First-principles data

Q: What does DFT-HSE06 give for B in an interstitial position in diamond cubic Si (charge 0, spin 1/2, about Cs symmetry, nucleus: Si with 1 B at 2.02 Å and 3 Si at 2.35 to 2.38 Å, 2.02 Å from the atom with the most spin) (remark: this charge is never the stable one; the isotropic part lacks core polarization)?
A: The isotropic part of the ²⁹Si hyperfine tensor is -20.7 MHz and the ²⁹Si dipolar hyperfine coupling T (A∥ = a_iso + 2T) is -0.88 MHz.

Q: What does PBEsol on HSE06 geometries give for O incorporated on the C sublattice in 4H-SiC (4H polytype, charge +1, spin 1/2, on the hexagonal site of C, about Cs symmetry, nucleus: Si with 4 C at 1.87 to 1.89 Å, 2.89 Å from the atom with the most spin) (remark: the isotropic part lacks core polarization)?
A: The isotropic part of the ²⁹Si hyperfine tensor is -16.5 MHz and the ²⁹Si dipolar hyperfine coupling T (A∥ = a_iso + 2T) is -1.44 MHz.